Simulation summary

ZnNi₈Ir₂ in C2/m; DFT-r2SCAN; density of states within about 0.4 eV of the Fermi level 1.436 states/eV per atom
GaCu₃Hf₂ in Fmmm, neutral gallium vacancy defect (Vac_Ga), 36-atom cell; N12; density of states within about 0.4 eV of the Fermi level 0.735 states/eV per atom
AlCr₈Zr₃ in P3m1, tungsten at the zirconium position (W_Zr) (next to 12 Cr and 4 Zr), 1 in 9; r2SCAN-L; density of states within about 0.4 eV of the Fermi level 0.988 states/eV per atom
MoW₂TaP₄ in P3m1, sulfur at the phosphorus position (S_P) (next to 3 Mo and 3 W), 1 in 16; DFT-HSE06; density of states within about 0.4 eV of the Fermi level 0.335 states/eV per atom